Calculated properties

(0001)-oriented GaN whose top Ga sites are 75% OH-covered and otherwise H₂O-covered, etch step *Ga + *OH + HCl(g) + H2O(g) → *Ga-Cl + H2O(g) + H2O(g) (HCl turning OH into H2O, with H2O as the proton's relay), cell area 1.05 nm² / HSE06-D3(BJ)//r2SCAN+rVV10 (remark: not checked against measurements; a barrierless path may exist; a higher saddle may lie on the way; the polar slab has an unscreened field; the saddle may be that of another motion; the surface is metastable, as it has a lower form) / max_(i<j) (Ej − Ei) along the reaction path, including desorption 0.92 eV
cleavage of the Si–O bond in Si(CH₂Cl)(CH₃)₂-OSiH₃ (a model cluster for a silylated oxide or low-k dielectric) by aqueous HF₂⁻, 3 additional explicit water molecules, 1 M etchant, associative mechanism / PBE0-D3(BJ)/SMD//B3LYP-D4 (remark: this method missed its lab check) / ΔG(separated reactants → reactant complex) at 25 °C 29.6 kJ/mol / first transition-state Gibbs energy referenced to infinitely separated reactants (silicon–fluorine bond formation and 2 hydrogen transfers, 25 °C) 82.9 kJ/mol / Gibbs free energy change for forming the intermediate adduct from the separated reactants at 25 °C 79.4 kJ/mol / product-complex free energy at 25 °C, referenced to the free reactants 35.9 kJ/mol
amorphous InGaO_x (In/Ga = 1/2), metal with a share of the trapped electrons at an O vacancy holding one H (charge -1; with two electrons trapped on metals) / r2SCAN (remark: such values missed their lab check; a learned potential made the glass; some sites aren't minima in HSE06; some sites include a lasting rearrangement of the glass; most sites are probably less stable than at charge +1) / average absolute value of e²qQ/h (C_Q) for ⁷¹Ga at 17 such sites occupied by gallium 22.9 MHz / smallest magnitude of the ⁷¹Ga quadrupole coupling constant C_Q over 17 sites where the metal is Ga 11.8 MHz / largest magnitude of the ⁷¹Ga quadrupole coupling constant C_Q over 17 sites where the metal is Ga 43.7 MHz / 1σ dispersion of the absolute quadrupole coupling constant C_Q of gallium-71 over 17 sites occupied by gallium 9.6 MHz
loss of one N atom from adsorbed N₂O to the Mo(110) surface, leaving NO* and N*, at a CO precoverage of 10.7 per nm², A = 1.12 nm² / RPBE//rev-vdW-DF2 (remark: the barrier may be too high, as the path starts above the reactants' lowest state) / reverse activation energy relative to the separately adsorbed products 1.49 eV
α-Al₂O₃(0001) hydroxylated to 15.3 bridging OH/nm², reaction O-AlH2(NMe3)* + H2O → O-AlH(OH)(NMe3)* + H2 (co-reactant's ligand exchange; following O-H* + AlH3(NMe3) → O-AlH2(NMe3)* + H2; the grafted Al is bonded to one O and one OH of the surface), simulation cell of area 1.37 nm² / r2SCAN+rVV10 (remark: charges from the smooth valence density) / transition-state Bader charge of the reacting aluminum atom 2.42 e / transition-state Bader charge of the reacting oxygen atom -1.30 e
amorphous Ga-Zn oxide (Ga:Zn = 2:1), H atom (of a hydroxyl; nearest O at 1.000 and 1.60 Å; its O has Ga at 1.90 Å (which has 4 O), Zn at 2.11 Å (5 O), Zn at 2.14 Å (5 O)) at interstitial H (charge +1; as a hydroxyl; nearest metals Ga at 2.3 Å, Zn at 2.4 Å, Ga at 2.5 Å, Ga at 2.5 Å and Zn at 2.6 Å) / r2SCAN (remark: such values missed their lab check, which had only other elements; a learned potential made the glass) / NQCC C_Q for ²H 0.187 MHz / quadrupolar asymmetry 0.13
amorphous multicomponent oxide with In, Ga and Zn cations in a mole ratio of 1:1:4, O atom (bonded to 2 In and 2 Zn; 3.44 Å from the defect) at an O vacancy (charge 0; the missing O was bonded to 2 In and 2 Zn; nearest metals In at 1.5 Å, Zn at 1.8 Å, Zn at 2.2 Å, Ga at 3.0 Å and In at 3.1 Å) / HSE06 on r2SCAN geometries (remark: such values missed their lab check; a learned potential made the glass) / ¹⁷O NMR quadrupolar coupling parameter C_Q -4.26 MHz
ordered Hf₀.₅Zr₀.₅O₂ (space group Pc), complex of the H interstitial and Al substituting for Hf, polar orthorhombic phase, Hf and Zr in alternate (001) planes, charge -1, spin 1/2, about C1 symmetry, nucleus: O with 2 Hf at 2.03 to 2.16 Å and 1 Zr at 2.12 Å, 3.52 Å from the atom with the most spin / HSE06 (remark: this charge is never the stable one) / a_iso(¹⁷O) -20.2 MHz / A_dip(¹⁷O) (A∥ = A_iso + 2A_dip) -3.14 MHz / electric quadrupole interaction constant eQV_zz/h of O-17 1.76 MHz / η_EFG 0.46 / net unpaired spin inside the atomic Voronoi polyhedron 0.046 electrons / s-projected spin magnetization within the atom's PAW sphere 0.002 electrons
wurtzite AlN (space group P6₃mc), complex of Mg substituting for Al and B substituting for Al, charge 0, Cs symmetry, local vibrational mode: the highest of 3, mainly a stretch of N-B / r2SCAN / fraction of the mode's kinetic energy localized on the defect's B atom 0.61 / normalized kinetic energy distribution (KED) weight in the mode for a neighboring N atom 1.47 Å away from the defect's B 0.31 / tilt of the defect B atom's oscillation direction away from the c-axis 14 degrees
one He atom on free-standing graphene with a 16-atom hole (four rings, fused as in pyrene) whose 10 rim atoms each carry one F, in the physisorbed state / rev-vdW-DF2 on r2SCAN+rVV10 geometries (remark: the spin state depends on the k-mesh) / total magnetic moment 0.00 μ_B
the aqueous cleavage of the Si-C bond of Si(OH)3-CH3 (a cluster model of a low-k organosilicate) by acid hydrolysis with H3O⁺, 4 further explicit waters, etchant at 1 mol/L, dissociative path / DLPNO-CCSD(T)/CBS//B3LYP-D4 plus ωB97M-V/SMD solvation (remark: this method missed its lab check; no saddle was found, so a constrained structure stands in for it; probably too high, as the hydronium must stay beside the bond) / Gibbs energy ΔG at 25 °C of the third TS referenced to the separated reactants (Si–O bond formation accompanied by 2 hydrogen transfers) 148.6 kJ/mol
bare Cu(100), surface Cu atom (bonded to 8 Cu, and to 2 C of the adsorbate; 0.1 Å above the adsorbate-free surface's top heavy atom) beside intact adsorbed acetylacetone (enol), coverage 0.99 per nm² / RPBE ΔSCF on r2SCAN+rVV10 geometries (remark: its lab check passed, but had no case like this) / Cu 2p3/2 binding energy (referenced to the Fermi level, calibrated to one measured line) 932.68 eV / Cu 2p3/2 binding energy shift relative to the substrate peak -0.13 eV
the reaction Ti(CH3CH(CH3)O)4* → Ti(CH3CH(CH3)O)3(CH3C(CH3)O)* + H* on Si-terminated C54-TiSi2(111) precovered with 2.8 CH3CH(CH3)O per nm², 1.82 nm² cell / RPBE//rev-vdW-DF2 (remark: the surface itself rearranges; the search may have missed a lower arrangement of the layer; the reactant is unbound in this method, so this means little) / Ea from the adsorbed reactant 1.82 eV
zircon-type ZrSiO₄, N substituting for O / r2SCAN with HSE06 band edges (remark: the host's gap may be too narrow; this method missed its lab check) / trap level Et − Ev (1-/0) 2.52 eV / trap depth Ec − Et (1-/0) 3.92 eV
NH₂/NH-terminated β-Si₃N₄(0001) (6.0 NH₂ nm⁻², 6.0 NH nm⁻²), gain peak (mostly the antisymmetric N-H stretch of weakly hydrogen-bonded NH2 bonded to Hf and Si; the lower in wavenumber of 2 such) in the infrared difference spectrum (after less before, reacting groups only, field normal to the surface, 20 cm-1 line width) of the step N-HfCl2(NH2)* + NH3 → N-HfCl(NH2)2* + HCl (earlier: HfCl4 binds at N-H and loses Cl as HCl, then NH3 replaces the grafted group's Cl with NH2, releasing HCl), simulation cell of 1.5 nm² / r2SCAN+rVV10 (remark: not checked against measurements; the product may have lower forms) / infrared intensity per cell of a single line as high as the gain peak 5.4 km/mol
Zn,O-codoped wurtzite Al₀.₆₇Sc₀.₃₃N with 2.08% of the cation sites occupied by Zn and 2.08% of the anion sites by O, unstressed, one Al₃₁Sc₁₆ZnN₄₇O SQS, uniform polarity inversion across the flat-layer hexagonal state / LDA (remark: not checked against measurements) / ferroelectric switching energy barrier 47.2 meV per formula unit / ΔE(reversed − initial), same dopant site occupancy 7.0 meV per formula unit
H loss from Si₃H₈* to give SiH₃SiH₂SiH₂* and H* on the Si-terminated (112) facet of tetragonal-phase WSi₂ already carrying 12.9 O adatoms per nm², A = 1.24 nm² / rev-vdW-DF2 (remark: the surface itself rearranges; may include a further rebuilding of the surface) / Si-H bond length in the transition state (breaking bond) 2.15 angstrom / rigid-slab imaginary frequency at the first-order saddle point, given as a positive number 1057 cm^-1 / net adsorbate charge at the transition state from Bader analysis -0.31 e / zero-point energy correction to the forward activation energy -0.05 eV
La-substituted Hf site at the (011) twin boundary of monoclinic-phase HfO₂, most stable site, charge -1, one solute atom per 1.13 nm² / r2SCAN (remark: no finite-size charge correction; the two grains differ in potential) / distance between the lanthanum solute and its closest oxygen neighbor 2.29 angstrom / net atomic charge of the La solute (Bader) 2.13 e / Voronoi volume of the La solute 13.0 Å^3
originally bare (010) face of alpha-MoO₃ after uptake of 3.1 HCl molecules per square nanometer, cell area 1.29 nm² / r2SCAN+rVV10 (remark: a rebuilt layer, which a real surface needn't reach; from a provisional projection; the slab may be too thin) / pre-modification mean ICOHP of the back bonds to O that survive, at surface Mo that becomes bonded to 1 added Cl -6.54 eV / final-state average ICOHP of the unbroken back bonds to O of surface Mo atoms having 1 added Cl neighbours -7.13 eV
surface reaction Si₂Cl₆(ads) → 2 SiCl₃(ads) on Si-terminated NbSi₂(10-12) with 3.3 N(CH₃)₂ per nm² coadsorbed, A = 1.53 nm² / harmonic transition-state theory on RPBE//rev-vdW-DF2 (remark: the surface itself rearranges; the layer rearranges into a higher form than its reference, and a lower one may exist; the search may have missed a lower arrangement of the layer; a lower path, on which other bonds change too, may exist; only an estimate, as no saddle converged; may be too fast, as any rise to the separated fragments isn't counted) / decadic logarithm of the reactive sticking coefficient at 300 °C in the absence of blocking by the layer -44.5
H_O in a-SnZnO (Sn:Zn = 1:2), mean across sites / DD-PBE0 (remark: a learned potential made the glass; not checked against measurements; leaves out levels buried in the valence band, so may be too shallow; some of its traps are shallow in r2SCAN, and may ionise in a larger cell) / filled Kohn-Sham defect level relative to the conduction band minimum, charge -1 -1.84 eV
bixbyite In₂O₃ (space group Ia-3), complex of the F interstitial and a vacancy on the In sublattice, In site with 6 O ligands, mean bond length 2.19 Å, net spin moment 2 μB when the charge is 0 and 1 μB when it is -1 / HISS (remark: the same atoms are lower as another defect; one charge is never the lowest (negative U); the host also self-traps holes; such values missed their lab check) / vertical emission energy for radiative hole capture at charge state -1 0.80 eV
Lu-doped anatase TiO₂ with 1 Lu on the Ti sublattice and 1 H at interstitial sites per 16 f.u., lowest-energy configuration found, zero stress, space group Pm, axes of the ideal anatase cell with a ≤ b / PBEsol (remark: not checked against measurements; includes local shifts around the defects) / avg. Ti polar shift ∥ a 0.006 angstrom / polar displacement parallel to b averaged over titanium sites 0.000 angstrom / average c-axis polar displacement of titanium atoms 0.003 angstrom / ionic contribution to the polarization based on formal charges 0.3 μC/cm²
Si₀.₅Ge₀.₅(100)-p(2×2) (clean, asymmetric-dimer model), Cl atom (in ClH2Si; bonded to Si) of reacted SiH2Cl2 (split into ClH2Si (on Ge) and Cl (on Si)), adsorbed at a surface density of 0.82 × 10¹⁴ per cm² / HSE06 ΔSCF on r2SCAN+rVV10 geometries (remark: not checked against measurements; one random arrangement of the alloy; other products may be lower) / Cl 2p3/2 core-level shift (CLS) from the line of Cl bound to Si in gas-phase SiH₂Cl₂ -1.91 eV